Calculated properties

Calculations on TlKTeSe4 (space group Cm) with r²SCAN+rVV10 yield a formation energy of -0.48 eV/atom.